At the HSE06 level, orthorhombic Mo<sub>4</sub>Ni<sub>3</sub>CrB<sub>4</sub> (Aem2, orthorhombic) (remark: doubtful: it includes the strain energy of another functional's geometry) shows an E<sub>mix</sub> (ref. CrMoB and NiMoB, both P4/nbm) of 12.26 meV/atom. At the HSE06 level, monoclinic Mo<sub>8</sub>NiCr<sub>7</sub>B<sub>8</sub> (Cm, monoclinic) (remark: doubtful: it includes the strain energy of another functional's geometry) shows an E<sub>mix</sub> (ref. CrMoB and NiMoB, both P4/nbm) of 8.701 meV/atom.